Simulation summary

| crystal | system | theory | remark | result |
|---|---|---|---|---|
| amorphous InGaZnO4 (cooled at 270 K/ps) | O atom (bonded to 1 In, 1 Ga and 1 Zn at 1.86 to 2.09 Å), defect-free, quenched sample 2 | HSE06 on r2SCAN geometries | such values missed their lab check; a learned potential made the glass | oxygen-17 quadrupolar coupling C_Q 5.34 MHz |
| metal-to-metal interface of fcc Ir(111) with an interfacial O dose of 3.5 × 10¹⁴ at/cm² | stack given from the bottom upwards, close-packed rows parallel, two leads in alignment | PBEsol | the same calculation in r2SCAN missed its lab check; an idealized interface | W<sub>sep</sub> at the weakest cut 3.99 J/m2 |
| a-In–Ga–Zn–O with cation ratio In:Ga:Zn = 1:2:1 | O atom (bonded to 3 Ga at 1.81 to 2.04 Å), non-defective cell, melt-quench realization 2 | r2SCAN with semicore states | such values missed their lab check; a learned potential made the glass | oxygen-17 quadrupolar coupling C_Q 5.53 MHz |
| a-In-Ga-Zn-O (In:Ga:Zn = 1:3:6) containing an H_i defect | 154-atom model no. 2 | r2SCAN + transition-state theory | a learned potential made the glass; the activation energy is too high, to judge by measurements | log₁₀(D / cm² s⁻¹) in charge state +1 at 100 °C -17.6; log₁₀(D / cm² s⁻¹) in charge state +1 at 200 °C -14.0; log₁₀(D / cm² s⁻¹) in charge state +1 at 300 °C -11.7; log₁₀(D / cm² s⁻¹) in charge state +1 at 400 °C -10.1 |